Computed values

compound	symmetry	case	method	result
BaGa3Si	I4mm, tetragonal	-	optB88-vdW	density of states within about 0.4 eV of the Fermi energy 0.268 states/eV per atom
Co2NiPtCu6	Pm, monoclinic	-	PBEsol	density of states within about 0.4 eV of the Fermi energy 0.752 states/eV per atom; spin polarization P close to the Fermi level -39.73 %; largest local magnetic moment (spin contribution) 1.613 Bohr magnetons
Al6BiSbTe4	P4/mmm, tetragonal	superlattice with 1/1 periodicity	BLYP	density of states within about 0.4 eV of the Fermi energy 0.356 states/eV per atom
NbMo2Co3	P-6m2, hexagonal	-	SOGGA11	density of states within about 0.4 eV of the Fermi energy 1.204 states/eV per atom; spin polarization P close to the Fermi level -8.14 %; largest local magnetic moment (spin contribution) 0.504 Bohr magnetons